Calculated properties

Ta adatom on CsCl-type IrAl(110), one per surface cell, 101 Å² surface cell; r2SCAN; mean Al-Ta bond length between added atoms and the substrate: 2.81 Å; mean Ir-Ta bond length between added atoms and the substrate: 2.38 Å